First-principles data

Formula, Symmetry, Functional, Remark, Heat of formation [eV per atom]
Li₃LaAs₂, P-3m1, AM05, doubtful: it includes the strain energy of another functional's geometry, -1.03